DFT results

r2SCAN gives ordered InP0.5As0.5 (space group P3m1, no. 156) a lattice constant a of 3.917 Å and a lattice constant c of 6.679 Å.